DFT results

At the RPBE level, the C atom occupying a grain-boundary interstice in hcp Ru, asymmetric 22° boundary, (10 -9 -1 7)/(5 -11 6 7) (ML-potential energy ranking 3 of 101 (1 = lowest energy), solute loading 0.84 atoms per nm²) (remark: not checked against measurements) shows a segregation energy relative to the most stable bulk Ru site (negative = bound) of -1.53 eV.